Computed values

Within r2SCAN with spin–orbit coupling, holes in Ba2MgGa2P4 in C2/m (remark: The undoped crystal's own electrons and holes change the coefficient by 10 μV/K or more up to 10¹⁹ per cm³ at 600 K and up to 10²⁰ at 900 K, and the second set's often at heavier doping and lower temperature too. Those values, of which some even have their sign reversed, hang on the gap, and on giving electrons and holes the same relaxation time. r2SCAN usually makes a gap too narrow. HSE06 gives these bands a gap of 0.91 eV) is found to have a thermopower at 300 K for a doping level of 1e+18 cm⁻³ of 619 uV/K, a thermopower at 300 K for a doping level of 1e+19 cm⁻³ of 421 uV/K, a thermopower at 300 K for a doping level of 1e+20 cm⁻³ of 226 uV/K and a thermopower at 300 K for a doping level of 1e+21 cm⁻³ of 59 uV/K.

Within r2SCAN with spin–orbit coupling, p-type carriers in RuPS in P2$_{1}$/c, No. 14 (remark: The undoped crystal's own electrons and holes change the coefficient by 10 μV/K or more up to 10¹⁸ per cm³ at 600 K and up to 10¹⁹ at 900 K, and the second set's often at heavier doping and lower temperature too. Those values hang on the gap, and on giving electrons and holes the same relaxation time. r2SCAN usually makes a gap too narrow. HSE06 gives these bands a gap of 1.23 eV) is found to have a thermopower at 300 K for a doping level of 1e+18 cm⁻³ of 527 uV/K, a thermopower at 300 K for a doping level of 1e+19 cm⁻³ of 331 uV/K, a thermopower at 300 K for a doping level of 1e+20 cm⁻³ of 155 uV/K and a thermopower at 300 K for a doping level of 1e+21 cm⁻³ of 74 uV/K.